Calculated properties

Task: estimate the r2SCAN meta-GGA result for neutral antisite palladium on the silicon sublattice (next to 3 Hf and 6 Pd) in HfPdSi (P31m) (27 atoms/cell).
Answer: average nearest-neighbor outward relaxation at the defect site 0.053 angstrom and maximum change in position of a host atom 0.156 angstrom

Task: estimate the r2SCAN meta-GGA result for neutral antisite phosphorus on the gallium sublattice (site 3 of 3) in InGa5P6 (Pmm2) (24 atoms/cell).
Answer: average nearest-neighbor outward relaxation at the defect site 0.040 angstrom and maximum change in position of a host atom 0.064 angstrom

Q: What does r2SCAN meta-GGA give for a neutral missing indium atom (site 3 of 6) in In6GaP5As2 (Cm) (42 atoms/cell)?
A: The average nearest-neighbor outward relaxation at the defect site is -0.369 angstrom and the maximum change in position of a host atom is 0.406 angstrom.

Q: What does r2SCAN meta-GGA give for a neutral missing mercury atom (site 2 of 4) in CdHg4Zn3S8 (P3m1) (48 atoms/cell)?
A: The average nearest-neighbor outward relaxation at the defect site is -0.257 angstrom and the maximum change in position of a host atom is 0.280 angstrom.

Task: estimate the r2SCAN meta-GGA result for a neutral C vacancy (next to 4 Hf and 2 Ti) in HfTi2C3 (I4/mmm) (30-atom cell).
Answer: average nearest-neighbor outward relaxation at the defect site 0.067 angstrom and maximum change in position of a host atom 0.131 angstrom

Q: What does r2SCAN+rVV10 give for neutral antisite selenium on the sulfur sublattice in W2SSeTe2 (P3m1) (24 atoms/cell)?
A: The average nearest-neighbor outward relaxation at the defect site is 0.034 angstrom and the maximum change in position of a host atom is 0.034 angstrom.

Q: What does r2SCAN meta-GGA give for a neutral missing calcium atom in CaRh2Ge2 (I4/mmm) (25 atoms/cell)?
A: The average nearest-neighbor outward relaxation at the defect site is -0.001 angstrom and the maximum change in position of a host atom is 0.052 angstrom.

Q: What does r2SCAN meta-GGA give for neutral antisite chlorine on the bromine sublattice (site 2 of 2) in Cs2IrClBr5 (I4mm) (36 atoms/cell)?
A: The average nearest-neighbor outward relaxation at the defect site is 0.013 angstrom and the maximum change in position of a host atom is 0.054 angstrom.

Task: estimate the r2SCAN meta-GGA result for a neutral missing indium atom in AgInSeO5 (C2/c) (32 atoms/cell).
Answer: average nearest-neighbor outward relaxation at the defect site -0.001 angstrom and maximum change in position of a host atom 0.608 angstrom

Q: What does r2SCAN meta-GGA give for neutral antisite silver on the copper sublattice (4-fold site) in Sr2AgCu3As4 (P-4m2) (30 atoms/cell)?
A: The average nearest-neighbor outward relaxation at the defect site is 0.123 angstrom and the maximum change in position of a host atom is 0.126 angstrom.

Task: estimate the r2SCAN meta-GGA result for a neutral Zr vacancy in ZrTa3C4 (R-3m) (32-atom cell).
Answer: average nearest-neighbor outward relaxation at the defect site 0.058 angstrom and maximum change in position of a host atom 0.075 angstrom

Task: estimate the r2SCAN meta-GGA result for a neutral missing gallium atom in CaYIr2Ga (C2) (35 atoms/cell).
Answer: average nearest-neighbor outward relaxation at the defect site 0.194 angstrom and maximum change in position of a host atom 0.202 angstrom

Q: What does r2SCAN meta-GGA give for a neutral missing manganese atom (next to 4 Mn and 8 Pd) in Mn3Pd4Zn (I4/mmm) (32 atoms/cell)?
A: The average nearest-neighbor outward relaxation at the defect site is -0.040 angstrom and the maximum change in position of a host atom is 0.113 angstrom.

Q: What does r2SCAN meta-GGA give for a neutral Cu vacancy (site 3 of 4) in IrCu7 (P4/mmm) (32-atom cell)?
A: The average nearest-neighbor outward relaxation at the defect site is -0.026 angstrom and the maximum change in position of a host atom is 0.035 angstrom.

Q: What does r2SCAN meta-GGA give for a neutral missing niobium atom in VNbO4 (Pmma) (24 atoms/cell)?
A: The average nearest-neighbor outward relaxation at the defect site is 0.196 angstrom and the maximum change in position of a host atom is 0.394 angstrom.

Q: What does r2SCAN meta-GGA give for neutral antisite antimony on the gallium sublattice (site 5 of 5) in InGa5AsSb5 (P3m1) (36 atoms/cell)?
A: The average nearest-neighbor outward relaxation at the defect site is 0.272 angstrom and the maximum change in position of a host atom is 0.281 angstrom.

Q: What does r2SCAN meta-GGA give for neutral antisite silicon on the nickel sublattice in ScNi2Si (P63/mmc) (32 atoms/cell)?
A: The average nearest-neighbor outward relaxation at the defect site is 0.032 angstrom and the maximum change in position of a host atom is 0.171 angstrom.

Q: What does GGA-PBEsol give for a neutral In vacancy (next to 10 In and 2 Sn) in In5Sn (R32) (24-atom cell)?
A: The average nearest-neighbor outward relaxation at the defect site is -0.067 angstrom and the maximum change in position of a host atom is 0.112 angstrom.

Q: What does r2SCAN meta-GGA give for neutral antisite indium on the gallium sublattice (site 3 of 3) in Ba2In3Ga4Sn (P-4m2) (30 atoms/cell)?
A: The average nearest-neighbor outward relaxation at the defect site is 0.101 angstrom and the maximum change in position of a host atom is 0.120 angstrom.

Q: What does r2SCAN meta-GGA give for a neutral Al vacancy (site 5 of 6) in Al6BP7 (R3m) (56-atom cell)?
A: The average nearest-neighbor outward relaxation at the defect site is -0.004 angstrom and the maximum change in position of a host atom is 0.097 angstrom.

Task: estimate the GGA-PBEsol result for a neutral missing germanium atom in Mg2RhAl4Ge2 (C2/m) (36 atoms/cell).
Answer: average nearest-neighbor outward relaxation at the defect site -0.089 angstrom and maximum change in position of a host atom 0.199 angstrom

Q: What does r2SCAN meta-GGA give for a neutral missing lanthanum atom in La2Ir2Pt2P3 (I-4m2) (36 atoms/cell)?
A: The average nearest-neighbor outward relaxation at the defect site is -0.032 angstrom and the maximum change in position of a host atom is 0.083 angstrom.

Q: What does r2SCAN meta-GGA give for neutral antisite gallium on the indium sublattice in Ba5InGa2 (I4/mcm) (32 atoms/cell)?
A: The average nearest-neighbor outward relaxation at the defect site is -0.115 angstrom and the maximum change in position of a host atom is 0.387 angstrom.

Task: estimate the HSE06 hybrid DFT result for neutral antisite nitrogen on the carbon sublattice in PbC2N2S2 (C2/c) (28 atoms/cell).
Answer: average nearest-neighbor outward relaxation at the defect site 0.073 angstrom and maximum change in position of a host atom 0.552 angstrom

Task: estimate the r2SCAN meta-GGA result for a neutral O vacancy in La2FeAlO6 (R-3) (40-atom cell) (remark: not the ground state).
Answer: average nearest-neighbor outward relaxation at the defect site 0.040 angstrom and maximum change in position of a host atom 0.416 angstrom

Q: What does r2SCAN meta-GGA give for a neutral missing nickel atom (next to 4 Co and 8 Ni) in Co3Pd2Ni5 (Cm) (30 atoms/cell)?
A: The average nearest-neighbor outward relaxation at the defect site is -0.029 angstrom and the maximum change in position of a host atom is 0.062 angstrom.

Q: What does GGA-PBEsol give for neutral antisite ytterbium on the cadmium sublattice in YbCdGe (P31m) (27 atoms/cell)?
A: The average nearest-neighbor outward relaxation at the defect site is 0.035 angstrom and the maximum change in position of a host atom is 0.067 angstrom.

Q: What does r2SCAN meta-GGA give for a neutral missing gallium atom (site 3 of 5) in Ga5Al3P5As3 (P1) (32 atoms/cell)?
A: The average nearest-neighbor outward relaxation at the defect site is -0.006 angstrom and the maximum change in position of a host atom is 0.470 angstrom.

Task: estimate the r2SCAN meta-GGA result for neutral antisite silicon on the germanium sublattice in TaWGe2Si2 (P4/mmm) (24 atoms/cell).
Answer: average nearest-neighbor outward relaxation at the defect site -0.021 angstrom and maximum change in position of a host atom 0.027 angstrom

Q: What does r2SCAN meta-GGA give for a neutral missing rubidium atom in Rb2MnHgCl6 (R-3) (30 atoms/cell) (remark: not the ground state)?
A: The average nearest-neighbor outward relaxation at the defect site is 0.042 angstrom and the maximum change in position of a host atom is 0.159 angstrom.

Q: What does r2SCAN meta-GGA give for a neutral missing yttrium atom in YScTl2Te4 (P2/m) (32 atoms/cell)?
A: The average nearest-neighbor outward relaxation at the defect site is -0.020 angstrom and the maximum change in position of a host atom is 0.218 angstrom.

Task: estimate the r2SCAN meta-GGA result for a neutral La vacancy in LaGaSe2 (C2) (32-atom cell).
Answer: average nearest-neighbor outward relaxation at the defect site 0.067 angstrom and maximum change in position of a host atom 1.866 angstrom